{"compound": "c-Si", "system": "complex formed by a F interstitial defect and a substitutional Au impurity (F_i–Au_Si), charge 0, spin 1, about Cs symmetry, nucleus: Si with 4 Si at 2.35 to 2.37 Å, 3.83 Å from the atom with the most spin, mean of 2 alike", "method": "r²SCAN on HSE06 geometries", "remark": "the ground state is unsure; the isotropic part lacks core polarization", "²⁹Si isotropic hyperfine coupling constant [MHz]": -12.1, "anisotropic HF interaction constant b for ²⁹Si (defined by A∥ = a + 2b) [MHz]": -0.27}
{"compound": "4H-SiC", "system": "substitutional Cu impurity at the Si site (Cu_Si), 4H polytype, charge +1, spin 1, on the hexagonal site of Si, about C1 symmetry, nucleus: Si with 4 C at 1.86 to 1.89 Å, 1.86 Å from the atom with the most spin", "method": "hybrid DFT (HSE06)", "remark": "rough, as it's sensitive to the k-mesh; the isotropic part lacks core polarization", "²⁹Si isotropic hyperfine coupling constant [MHz]": 9.03, "anisotropic HF interaction constant b for ²⁹Si (defined by A∥ = a + 2b) [MHz]": -0.62}